Calculations on gaseous NClBr2 (name: dibromochloroamine) with G0W0@ωB97X-D3(BJ)//ωB97X-D3(BJ) (remark: not checked against measurements) yield an IE of occupied level 10, numbered from the top with degenerate levels merged of 21.8 eV, an IE of occupied level 11, numbered from the top with degenerate levels merged of 25.2 eV, an IE of occupied level 12, numbered from the top with degenerate levels merged of 25.8 eV and an IE of occupied level 13, numbered from the top with degenerate levels merged of 30.0 eV.

Calculations on gaseous SO2F2 (name: sulfuryl fluoride) with G0W0@ωB97X-D3(BJ)//ωB97X-D3(BJ) (remark: not checked against measurements) yield an IE of occupied level 10, numbered from the top with degenerate levels merged of 21.9 eV, an IE of occupied level 11, numbered from the top with degenerate levels merged of 24.2 eV, an IE of occupied level 12, numbered from the top with degenerate levels merged of 33.9 eV, an IE of occupied level 13, numbered from the top with degenerate levels merged of 35.7 eV and an IE of occupied level 14, numbered from the top with degenerate levels merged of 40.3 eV.

With G0W0@ωB97X-D3(BJ)//ωB97X-D3(BJ), we obtain for gaseous SiH(OH)3 (name: trihydroxysilane) (remark: not checked against measurements) an IE of occupied level 10, numbered from the top with degenerate levels merged of 31.6 eV and an IE of occupied level 11, numbered from the top with degenerate levels merged of 32.3 eV.

Calculations on gaseous BH2(NMe2) (name: (dimethylamino)borane) with G0W0@ωB97X-D3(BJ)//ωB97X-D3(BJ) (remark: not checked against measurements) yield an IE of occupied level 10, numbered from the top with degenerate levels merged of 21.5 eV, an IE of occupied level 11, numbered from the top with degenerate levels merged of 23.4 eV and an IE of occupied level 12, numbered from the top with degenerate levels merged of 28.5 eV.